First-principles data

transition-state theory on r2SCAN+rVV10 predicts that a single Bi adatom at an A step (with a square microfacet) of Zn(0001) (remark: this method missed its lab check on barriers; only a scale, as the barrier is under 3 kT) has a Γ_hop per path on the terrace at 250 °C of 1.5e+11 s⁻¹ and a Γ_hop per path on the terrace at 400 °C of 2.5e+11 s⁻¹.

LAK ΔSCF on r2SCAN geometries predicts that an In atom (neighbours O at 2.16, 2.19, 2.19 and 2.20 Å; H at 1.82 Å; nearest metal Ga at 3.37 Å; 1.82 Å from the defect) at interstitial H (charge -1; as H on metal; nearest metals In at 1.8 Å, Zn at 2.2 Å, In at 2.8 Å, In at 3.2 Å and In at 3.2 Å) in non-crystalline In–Ga–Zn oxide with [In]:[Ga]:[Zn] = 10:1:1 (remark: not checked against measurements; a learned potential made the glass; usually not the lowest form at this charge; includes a lasting rearrangement of the glass; without the cell's charged background, about 0.2 eV higher per unit of positive charge) has an In 3d binding energy relative to the average for indium in the defect-free film of 0.07 eV.

r2SCAN+rVV10 predicts that HSiMe3 adsorbed on clean Ta(110) (coverage 0.81 per nm², reacted: split into SiC3H9 (on Ta) and H (on Ta), 1 Si-H bond opened) (remark: this method missed its lab check; other products may be lower) has a reaction energy for chemisorption from the gas, with reaction at the surface (negative = exothermic) of -2.54 eV.

DD-RSH-CAM predicts that a Br substitutional on O in bromellite (beryllia) has a r_min(Br–Be), charge state q = +1 of 2.05 Å, a Br displacement from the ideal lattice site, charge state +1 of 0.05 Å, a r_min(Br–Be), charge state q = -1 of 2.04 Å and a Br displacement from the ideal lattice site, charge state -1 of 0.06 Å.

rev-vdW-DF2//r2SCAN+rVV10 gives the reaction O-H* + O-Zr(NEt2)3* → (O)2Zr(NEt2)2* + HNEt2 (later ligand exchange; following O-H* + Zr(NEt2)4 → O-Zr(NEt2)3* + HNEt2; the grafted Zr is bonded to one O of the surface) on OH-functionalized amorphous SiO₂ (4.1 groups/nm²) (slab area 1.45 nm² per cell) (remark: not checked against measurements; may be largely strain; one patch of a glass that a learned potential made) a reaction energy to the separated products of -0.10 eV, a reaction energy to the adsorbed products, before desorption of -0.55 eV and an energy cost of releasing the product molecule from the surface into the gas phase of 0.44 eV.

harmonic transition-state theory on optB88-vdW//rev-vdW-DF2 predicts that the elementary step SiCl₄(ads) → SiCl₃(ads) + Cl(ads) on SiCl-precovered (3.8 nm⁻²) δ-Ni₂Si(100) with Ni termination, indexed in the b < a < c setting (cell cross-section 1.05 nm^2) (remark: the same calculation in rev-vdW-DF2 missed its lab check on clean surfaces' barriers; the saddle is mainly another motion than the bond's breaking) has a 200 °C forward rate constant, log10(k/s⁻¹) of 6.6, a 300 °C forward rate constant, log10(k/s⁻¹) of 7.6, a 400 °C forward rate constant, log10(k/s⁻¹) of 8.2 and a common logarithm of the rate constant of the back reaction in s⁻¹ per site, at 300 °C and unit coverages of -0.4.

DFT-r2SCAN predicts that a Ga atom (bonded to 4 O; 3.07 Å from the defect) at an O vacancy with one H 2.6 Å away (charge -1; as H on metal; the missing O was bonded to 1 Ga and 2 Zn; the metals nearest to the vacant site are Zn at 1.4 Å, Zn at 1.5 Å, Zn at 1.8 Å, Ga at 2.5 Å and Zn at 2.9 Å) in amorphous GaZnO_x (Ga/Zn = 1/5) (remark: not checked against measurements; a learned potential made the glass; it may ionize in a larger cell; metals trap two of the electrons, and in HSE06 such forms are almost never as stable as charge +1; without the cell's charged background, about 0.2 eV higher per unit of positive charge; with the core hole its sign may differ) has an initial-state ΔBE(Ga 1s) vs. the Ga mean in the defect-free film of -0.07 eV and an initial-state contribution to the Ga 1s binding energy shift, referenced to the same atom with no defect present of -0.10 eV.

rev-vdW-DF2 predicts that the reaction CH3OH* → CH3O* + H* on Ir(211) precovered with 1.6 hfac per nm² (1.82 nm² cell, hfac: hexafluoroacetylacetonate) has an oxygen-hydrogen distance in the activated complex (bond being broken) of 1.39 Å, a TS imaginary mode frequency with a frozen slab (absolute value) of 1199 cm-1, a net Bader charge of the adsorbate at the transition state of -0.08 e and a zero-point energy correction to the forward activation energy of -0.22 eV.

HSE06 ΔSCF on r2SCAN+rVV10 geometries predicts that a Cl atom (bonded to 2 Hf of the surface) of reacted PCl3 (split into Cl2P (on Hf and O) and Cl (on Hf)) on bare monoclinic HfO2(-111) (coverage 0.76 per nm²) (remark: its lab check passed, but had no case like this; other products may be lower) has an E_B(Cl 2p3/2) (adsorbate-free surface E_vac = 0, calibrated to one experimental line) of 203.50 eV.

HSE06 on r2SCAN geometries predicts that an In atom (bonded to 6 O; 2.44 Å from the defect) at an O vacancy holding one H (charge +1; as H on metal; the missing O was bonded to 4 In; nearest metals In at 2.0 Å, In at 2.4 Å, In at 2.4 Å, In at 2.9 Å and In at 3.4 Å) in amorphous InZnO_x (In/Zn = 5/1) (remark: such values missed their lab check, which had only other elements; a learned potential made the glass) has a ¹¹⁵In NQCC (C_Q) of 184 MHz.

HISS predicts that an As vacancy near the interface of Al₂O₃ on an As-terminated GaAs(001) surface (distance from interface 1 0.7 Å, within GaAs, upper (001) face ending in As and adjoining Al₂O₃) (remark: one site in one model; one charge is only metastable; includes a wider rearrangement of the stack; the defect moves or rebonds away from this site; the carrier is trapped on other atoms nearby; the same calculation in HSE06 missed its lab check) has a thermodynamic charge transition level ε(-1/-2) referenced to the GaAs valence band maximum of 1.83 eV.

DFT-r2SCAN predicts that zirconium on the aluminum site near the interface of a-ZrO₂ on a-Al₂O₃ (a-Al₂O₃ side, 0.8 Å from interface 1, site with 5 O nearest neighbors) (remark: one site in one model; the glass itself may hold the carrier; includes a wider rearrangement of the stack; not converged with the cell's size; the same calculation in HSE06 missed its lab check) has a thermodynamic transition level ε(+1/0) relative to the valence band maximum of amorphous ZrO₂ of 3.52 eV and a thermodynamic transition level ε(0/-1) relative to the valence band maximum of amorphous ZrO₂ of 3.58 eV.